Crystal  Case  Functional  ε_HOMO [eV]  Energy of the lowest unoccupied molecular orbital (which may be diffuse) [eV]  Continuum solvation free energy ΔG_solv [kJ mol⁻¹]  Total dipole moment (COM origin) [D]
aqueous [Ce(CHO2)(H2O)7]²⁺  dodecahedral, doublet, ligand bound by 1 carboxyl O; ligand, in any protonation state: formate  ωB97M-V/SMD//B3LYP-D4 with no outer waters  -9.150  0.251  -1014.8  21.28